## Mg3MnTe4 [Pmn2_1]
r²SCAN+rVV10 and HSE06 results
highest polar longitudinal frequency: 286 cm-1

## C10H10LiNO3 [C2]
r²SCAN and r²SCAN+rVV10 results
highest polar longitudinal frequency: 3192 cm-1

## Ag3(SO4)F [P-43m]
r2SCAN meta-GGA results
highest polar longitudinal frequency: 1117 cm-1

## Y-211 [Pnma]
r²SCAN and HSE06 results
highest polar longitudinal frequency: 614 cm-1

## claudetite II (As2O3) [P21/c]
r²SCAN and r²SCAN+rVV10 results
highest polar longitudinal frequency: 838 cm-1

## Ag2SiTe3 [Cmc21]
r²SCAN and r²SCAN+rVV10 results
highest polar longitudinal frequency: 378 cm-1

## BaZn(SeO4)2 [R-3]
r2SCAN meta-GGA results
highest polar longitudinal frequency: 911 cm-1

## CuAuAl2Te4 [I-4]
r²SCAN and r²SCAN+rVV10 results
highest polar longitudinal frequency: 329 cm-1

## MgZnTe2 [Cm]
r²SCAN and r²SCAN+rVV10 results
highest polar longitudinal frequency: 301 cm-1

## Zn2P2S7 [C2]
r2SCAN meta-GGA results
highest polar longitudinal frequency: 629 cm-1

## CuNbO3 [C2/m]
r2SCAN meta-GGA results
highest polar longitudinal frequency: 925 cm-1

## ordered SrSe0.2S0.8 [C2/m]
r²SCAN and r²SCAN+rVV10 results
highest polar longitudinal frequency: 282 cm-1

## Ba2Bi2O2Te3 [C2/m]
r²SCAN and r²SCAN+rVV10 results
highest polar longitudinal frequency: 532 cm-1

## Ca5SnTe6 [C2/m]
r²SCAN and r²SCAN+rVV10 results
highest polar longitudinal frequency: 221 cm-1

## C6H3Li2N3O7 [P2_1]
r²SCAN and r²SCAN+rVV10 results
highest polar longitudinal frequency: 3196 cm-1

## Cs3SbO3 [P2_13]
r²SCAN and r²SCAN+rVV10 results
highest polar longitudinal frequency: 672 cm-1

## Ag3TiF7 [R3m]
r2SCAN meta-GGA results
highest polar longitudinal frequency: 580 cm-1

## Ba2SrWO6 [C2/m]
r2SCAN meta-GGA results
highest polar longitudinal frequency: 700 cm-1

## Mg14MnFeO16 [Pmmm]
r²SCAN+U and HSE06 results
highest polar longitudinal frequency: 707 cm-1

## Sr6P3N [R-3]
r²SCAN and r²SCAN+rVV10 results
highest polar longitudinal frequency: 368 cm-1

## cupric molybdate [P-1]
r²SCAN and HSE06 results
highest polar longitudinal frequency: 1004 cm-1

## Dy3WO6(BO3) [P63]
r2SCAN meta-GGA results
highest polar longitudinal frequency: 1384 cm-1

## RbYbBr3 [Pnma]
r²SCAN and r²SCAN+rVV10 results
highest polar longitudinal frequency: 177 cm-1

## dipotassium trisulfide [Cmc2_1]
r²SCAN and r²SCAN+rVV10 results
highest polar longitudinal frequency: 468 cm-1